Computed values

compound, method, remark, reaction energy (each species adsorbed separately) [eV]
bond scission of adsorbed CH₃CHCHC that gives CH₂CHCHC* and H* on molybdenum (110), RPBE//rev-vdW-DF2, not checked against measurements, -0.46